{"formula": "Fe2LaKO6", "sg": "P4/mmm, #123", "case": "point defect Co_Fe, sublattice concentration 1/8", "xc": "PBEsol", "ΔE_sub [eV]": 1.12}
{"formula": "AlGaPdLa", "sg": "R3m, #160", "case": "point defect Ge_Ga, sublattice concentration 1/8", "xc": "r²SCAN+SOC", "remark": "doubtful: it includes the strain energy of another functional's geometry", "ΔE_sub [eV]": -0.32}
{"formula": "LiNbO3-type TaLiO3", "case": "point defect Re_Li, sublattice concentration 1/8", "xc": "LDA", "remark": "doubtful: it includes the strain energy of another functional's geometry", "ΔE_sub [eV]": 4.96}
{"formula": "gamma2-Al8Mn5", "case": "point defect Mg_Al (next to 9 Al and 3 Mn), sublattice concentration 1/16", "xc": "r2SCAN", "remark": "doubtful: the reference from which the result counts may be unsound", "ΔE_sub [eV]": 0.72}
{"formula": "Hf2Si", "sg": "I4/mcm, #140", "case": "point defect Zn_Si, sublattice concentration 1/8", "xc": "PBEsol", "ΔE_sub [eV]": 2.08}
{"formula": "AlB2-type MnB2", "case": "point defect Li_Mn, sublattice concentration 1/8", "xc": "r²SCAN+rVV10", "remark": "not the ground state", "ΔE_sub [eV]": -0.05}
{"formula": "SnHfO4", "sg": "I-4m2, #119", "case": "point defect In_Hf, sublattice concentration 1/5", "xc": "SevenNet-0 (machine-learned potential)", "ΔE_sub [eV]": 7.14}
{"formula": "AlAgS2", "sg": "P3m1, #156", "case": "point defect Sn_Al, sublattice concentration 1/9", "xc": "HSE06", "remark": "doubtful: it includes the strain energy of another functional's geometry", "ΔE_sub [eV]": 3.01}
{"formula": "Zr3Nb2Sn3", "sg": "P63/mcm", "case": "In substituting for Sn, 1 in 12", "xc": "PBEsol", "ΔE_sub [eV]": 0.68}
{"formula": "In2Pt4LaCa", "sg": "P-6m2, #187", "case": "point defect Fe_Pt (next to 3 Ca, 3 In, 1 La and 4 Pt), sublattice concentration 1/16", "xc": "PBEsol", "remark": "doubtful", "ΔE_sub [eV]": 2.11}
{"formula": "pyrite-type SnO2", "case": "point defect Si_O, sublattice concentration 1/16", "xc": "r²SCAN+D3(BJ)-ATM", "ΔE_sub [eV]": 6.20}
{"formula": "Sc3YSb4", "sg": "Cmmm, #65", "case": "point defect Ca_Sc (site 1 of 2), sublattice concentration 1/12", "xc": "HSE06", "ΔE_sub [eV]": 0.75}